| Compound | System | Functional | Remark | Result |
|---|---|---|---|---|
| OH-terminated amorphous Al$_{2}$O$_{3}$ (7.2 groups/nm²) bearing Ru(dmbd)(CO)$_{2}$* formed from Ru(dmbd)(CO)$_{3}$ by CO elimination | reaction Ru(dmbd)(CO)2* + H2 → Ru(dmbd)(CO)(H2)* + CO (with the co-reactant's H-H bond parted), 1.11 nm² periodic slab model | r²SCAN+rVV10 | not checked against measurements; one patch of a glass that a learned potential made; the slab has a lower form | activation energy from the adsorbed state 1.73 eV; apparent barrier (transition state vs. separated reactants) 1.63 eV; E(adsorbed products) − E(separated reactants) 1.09 eV; reaction energy from the separated reactants to the separated products 1.41 eV; desorption energy of the gaseous by-product 0.31 eV |
| amorphous SiOCN network in which 11% of the atoms are hydrogen (simulation cell Si$_{40}$O$_{40}$N$_{18}$C$_{10}$H$_{14}$) | reaction Si-O + HF → Si-F + H-O of one molecule with one Si-O bond, at the bond with the most stable TS found | rev-vdW-DF2 on r²SCAN+rVV10 geometries | barely checked against measurements; the glass is a bond-switching model; probably about 0.2 eV too low, to judge by coupled cluster on molecules | activation energy E$_{a}$ from the lowest-energy pre-reaction state at the bond 0.71 eV |
| a-SiO$_{2}$ with 4.1 OH/nm² | etch step (*O)3Si(OH) + H2O(g) + H2O(g) → (*O)2Si(OH)2 + *OH + H2O(g) (H2O breaking the Si-O back bond, with a second H2O as the proton's relay), 1.45 nm² cell, Si site starting with 1.59, 1.61, 1.64 and 1.65 Å bonds to O | RPBE//r²SCAN+rVV10 | r2SCAN+rVV10 missed its lab check on barriers; a higher saddle may lie on the way; one patch of a glass that a learned potential made; one site of one small amorphous model; the surface is metastable, as it has a lower form | activation barrier relative to the adsorbed state 1.77 eV; energy of the transition state relative to the isolated reactants 0.98 eV; reverse barrier height referenced to the adsorbed products 2.07 eV |
| Si(111), with one H on each top Si atom | etch step (*Si)SiH(OH)2 + HCl(g) → *SiH + SiHCl(OH)2(g) (HCl breaking the last Si-Si back bond), 1.15 nm² cell | rev-vdW-DF2//r²SCAN+rVV10 | r2SCAN+rVV10 missed its lab check on barriers | activation barrier relative to the adsorbed reactants 1.16 eV; E(TS) − E(separated reactants) 0.88 eV; reverse activation barrier with respect to the adsorbed final state 1.87 eV |
| TiN(111), with a full layer of O in the places of the next N, and H on one O in three | reaction OH* + EtOH → OEt* + H2O (EtOH = ethanol), 0.93 nm² cell | optB88-vdW//r²SCAN+rVV10 | r2SCAN+rVV10 missed its lab check on barriers | activation energy from the adsorbed state 2.37 eV; apparent barrier (transition state vs. separated reactants) 1.53 eV |
| hydroxylated monoclinic ZrO$_{2}$($\bar{1}$11) with 4.5×10¹⁴ cm⁻² bridging OH groups | reaction (O)2Zr(C5H5)(NMe2)* + H2O → (O)2Zr(C5H5)(OH)* + HNMe2 (co-reactant's ligand exchange; following O-H* + ZrCp(NMe2)3 → O-Zr(C5H5)(NMe2)2* + HNMe2 and then O-H* + O-Zr(C5H5)(NMe2)2* → (O)2Zr(C5H5)(NMe2)* + HNMe2; the grafted Zr is bonded to three O of the surface), 1.33 nm² simulation cell | ωB97M-V//r²SCAN+rVV10 | r2SCAN+rVV10 missed its lab check on barriers | activation barrier relative to the adsorbed state 0.80 eV; apparent activation energy (TS relative to the separated reactants) -0.32 eV; E$_{b}$,rev referenced to the adsorbed products 1.39 eV; overall kinetic barrier for reaction and desorption (largest cumulative climb between any state and a later one) 1.41 eV |
| clean m-HfO$_{2}$(001) | etch step SF6(g) → 2 F (each on 2 Hf) + SF4 (on 1 O) (SF6 breaking its S-F bond), in-plane supercell area: 1.06 nm2 | rev-vdW-DF2//r²SCAN+rVV10 | not checked against measurements; the surface is metastable, as it has a lower form | activation barrier relative to the adsorbed state 0.85 eV; energy of the transition state relative to the isolated reactants 0.61 eV; reverse reaction barrier 3.81 eV; effective barrier, defined as the largest rise from any state to a later state 0.85 eV |
| pristine Ru(0001) | reaction C4H9S* → C4H9* + S* at a full inhibitor layer of butanethiol (bound by BuSH → C4H9S* + ½ H2; 5.7 per nm²), 1.57 nm² periodic slab model | RPBE//r²SCAN+rVV10 | r2SCAN+rVV10 missed its lab check on layers' densities and losses | reaction barrier 0.88 eV |